DFT results

With HSE, we obtain for monoclinic N2 O1 Zr2(100) surface (C2/m) (9.5 Å slab) a valence band maximum below the vacuum level of 4.9 eV. With HSE, we obtain for zinc-blende BePo (F-43m) a theoretical largest gap near E$_{F}$ of 2.235 eV and a theoretical energy separation between the highest filled and lowest empty states of 2.235 eV. With r²SCAN+D4, we obtain for a $\mathrm{Zn_{Na}}$ center (site 2 of 2) in rhombohedral Bi1 Br6 K1 Na2 (R3) (sublattice concentration 1/6) a substitution energy E$_{sub}$ of 3.6 eV. Calculations on a neutral C interstitial in TiMo6CrN8 (P-1) (32-atom cell) with r²SCAN yield an electronic density of states near the Fermi level (within about 0.4 eV) of 0.348 states/eV per atom. Calculations on a neutral Cu vacancy (site 1 of 3) in Cu2O3 (Cmmm) (30-atom cell) with r²SCAN yield an electronic density of states near the Fermi level (within about 0.4 eV) of 0.426 states/eV per atom, a spin polarization near E$_{F}$ of -23.82 %, a cell spin magnetic moment of 10.77 Bohr magnetons and a largest on-site spin moment of 0.792 Bohr magnetons. With PBEsol+SOC, we obtain for tetragonal In1 Pu2 Rh2(100) surface (P4/mbm) (3.7 Å slab) an E$_{surf}$ of 1.5 J/m2. Calculations on monoclinic Al5 Cu1 La1 Mo1 (C2) with GGA-PBEsol yield a length of lattice vector a of 8.480 Å, a b of 9.830 Å, a cell parameter along the c axis of 3.945 Å, a density ρ of 4.944 g/cm³, an average nearest-neighbour interatomic distance of 2.571 Å and an average distance between Mo and its 7 nearest neighbours of 2.586 Å. With HSE, we obtain for RhNiCuGa (F-43m) a theoretical band gap of 0.0 eV. With r²SCAN, we obtain for tetragonal Ag2 Cu1 (P4/mmm) a length of lattice vector a of 2.841 Å and a cell parameter along the c axis of 11.42 Å. With LDA, we obtain for the (010) surface of Au4InSn2 (Pbam) (5.2 Å film) (remark: doubtful: it includes the strain energy of another functional's geometry) an E$_{surf}$ of 1.0 J/m2. Calculations on a $\mathrm{Vac_{N}}^{0}$ center (site 4 of 5) in orthorhombic C1 Hf3 N5 Zr3 (Pmm2) (24-atom supercell) with r²SCAN yield an average nearest-neighbor outward relaxation at the defect site of 0.052 Å and a displacement d$_{max}$ of the most displaced host atom of 0.057 Å. With r²SCAN, we obtain for hexagonal Ga2 Pd1 Pt1 Ti2 (P-6m2) a ΔE$_{f}$ of -0.8 eV atom⁻¹. With LDA, we obtain for rhombohedral Ba2 Rh2 Zn1(11-20) surface (R-3m) (6.7 Å slab) a theoretical band gap of 0.0 eV. Calculations on rhombohedral vanadium(III) sulfide (R-3c) with MACE-MPA-0 (machine-learned potential) yield a mean atomic volume of 16 A^3/atom. With HSE03, we obtain for a two-dimensional (2D) nanosheet of monoclinic Mo1 S2 Ta1 Te2 (Pm) (3L) (remark: doubtful) a work function of 5.0 eV. Calculations on trigonal Cu3 Ni2 Pt1(11-20) surface (P3m1) (5.2 Å slab) with HSE (remark: doubtful) yield a work function of 4.3 eV.